Computed values

crystal & space group & system & method & remark & result \\
\hline
NbW$_{2}$SnS$_{8}$ & P-6m2, No. 187 & neutral Sn-on-S antisite (SnS) (site 1 of 4), 36-atom supercell, referenced to the pure elements & rev-vdW-DF2 & - & formation enthalpy 2.89 eV \\
ordered Ta$_{0.5}$Nb$_{0.5}$N & Imm2, No. 44 & (100) surface plane, t$_{film}$ = 4.4 Å & PBE & - & DOS within ~0.2 eV of E$_{F}$ 0.850 states/eV per atom \\
ordered CoGe$_{0.5}$Si$_{0.5}$ & P2$_{1}$, No. 4 & (001) surface plane, t$_{film}$ = 13.4 Å & LDA & - & calculated band gap E$_{g}$ 0.00 eV \\
In$_{2}$GaP$_{2}$Sb & P3m1, No. 156 & - & PBE & - & bulk modulus K 51 GPa \\
L10 NiFe & P4/mmm & (101) surface, 12.3 Å film & revPBE & doubtful: it includes the strain energy of another functional's geometry & surface energy per unit area 1.98 J/m^2 \\
CuPt-ordered GaAlAs2 & R3m & (11-20) surface, 8.0 Å film & revPBE+D3(BJ) & - & ionisation energy 5.11 eV \\
Ni2AgSn & Fm-3m & Li substituting for Ni, 1 in 16 & optB88-vdW & doubtful: it includes the strain energy of another functional's geometry & substitutional energy -0.84 eV \\
AlGa5P6 & Cm & (010) surface, 11.7 Å film & HSE06@PBE & - & calculated band gap E$_{g}$ 1.84 eV \\